Calculated properties

Compound & System & Theory & Remark & Result \\
\hline
amorphous Ga-Zn mixed oxide with a molar Ga-to-Zn ratio of 2:1 & hydroxyl's H at interstitial H (charge +1) & HSE06 on r2SCAN geometries & such values missed their lab check, which had only other elements; a learned potential made the glass; some sites include a lasting rearrangement of the glass & unsigned quadrupolar coupling C_Q of the ²H nucleus, average of the 8 sites where its oxygen atom has bonds to 1 Ga and 2 Zn 0.249 MHz \\
amorphous In-Zn oxide (In:Zn = 1:5) & hydroxyl's H at an O vacancy holding two H (charge +2) & HSE06 on r2SCAN geometries & such values missed their lab check, which had only other elements; a learned potential made the glass; some sites include a lasting rearrangement of the glass & site-averaged ²H NMR quadrupolar coupling magnitude C_Q (6 sites) 0.201 MHz; smallest ²H NMR quadrupolar coupling magnitude C_Q in a set of 6 sites 0.139 MHz; highest absolute value of C_Q(²H) across 6 sites 0.281 MHz; ²H C_Q magnitude std. dev. (1σ, 6 sites) 0.056 MHz \\